Simulation summary

[GGA-PBE] Au₂LiMg₃ in #164 (remark: doubtful: it includes the strain energy of another functional's geometry): excess enthalpy over a mechanical mixture of Pm3̄m MgAu and Pm3̄m MgLi = -115.9 meV/atom